crystal	system	method	remark	electronic energy change from the separated reactants to transition state 3 (Si-N bond dissociation) [kJ mol⁻¹]	relative electronic energy of the product complex (separated reactants set to zero) [kJ mol⁻¹]
reaction of Si(NHSiH3)2(NH2)-NH2 (cluster model of silicon nitride) with HO2⁻ in water that cleaves the Si-N bond of the cluster while leaving the O-O bond of HO2⁻ intact	3 further explicit waters, etchant at 1 mol/L, associative path	ωB97M-V/SMD//B3LYP-D4	this method missed its lab check	-46.2	-112.3